* BeLa3PS4 (P-43m), +2% biaxial strain in (001), no Poisson relaxation: DFT-PBEsol E_strained − E_unstrained 9.084 meV atom⁻¹, average of the two in-plane principal stresses (tension taken as positive) 2.883 GPa
* Cl3Li6N (I4/m), in the unit cell of Li6NBr3: PBEsol+D3(BJ) hole conductivity effective mass (directional harmonic mean) 3.687 m0
* LuO4Ta (P-4m2), pressurized to 15 GPa: DFT-PBEsol (remark: without LO-TO splitting) highest optical phonon frequency at Γ 719 cm⁻¹
* ordered Sn0.5Si0.5C (P-6m2): rSCAN (remark: doubtful: it includes the strain energy of another functional's geometry) formation energy from the elements 1.04 eV per atom